First-principles data

We ran r²SCAN on Ba25SnF54 (space group P1) and found that its shear modulus is 22 GPa and its elastic modulus is 58 GPa.